Computed values

low-density amorphous structure of InGaZnO₄ at 5.24 grams per cubic centimetre, Zn atom (bonded to 4 O at 1.94 to 2.08 Å), quenched, defect-free, sample ID 8 by r²SCAN (remark: such values missed their lab check; a learned potential made the glass) => quadrupole coupling C_Q of ⁶⁷Zn 20.9 MHz, field-gradient asymmetry η 0.54